RbMg2Cl5 (Cmcm) by hybrid DFT (HSE06) -> calculated direct gap E_g^dir 6.13 eV, bandgap calculated with spin–orbit coupling (SOC) 6.10 eV
C14H11NO3 (P21) by hybrid DFT (HSE06) -> calculated direct gap E_g^dir 3.61 eV, bandgap calculated with spin–orbit coupling (SOC) 3.61 eV
K1 O8 P3 (No. 147) by hybrid DFT (HSE06) -> calculated direct gap E_g^dir 7.42 eV, bandgap calculated with spin–orbit coupling (SOC) 7.27 eV
defect chalcopyrite zinc gallium sulfide by hybrid DFT (HSE06) -> calculated direct gap E_g^dir 3.55 eV, bandgap calculated with spin–orbit coupling (SOC) 3.52 eV
H4 Mg2 Ru1 (No. 63) by hybrid DFT (HSE06) -> calculated direct gap E_g^dir 2.96 eV, bandgap calculated with spin–orbit coupling (SOC) 1.63 eV
F6 Fe1 V1 (No. 148) by hybrid DFT (HSE06) -> calculated direct gap E_g^dir 2.68 eV
kesterite copper zinc tin selenide by hybrid DFT (HSE06) -> calculated direct gap E_g^dir 0.78 eV, bandgap calculated with spin–orbit coupling (SOC) 0.70 eV, calculated lowest direct bandgap including spin-orbit interaction 0.70 eV; vs observed: band gap 1.0 eV (tetragonal), band gap 1.05 eV (single crystal, electrolyte electroreflectance)
Cr3 Mg1 O12 Y4 (No. 2) by hybrid DFT (HSE06) -> calculated direct gap E_g^dir 1.79 eV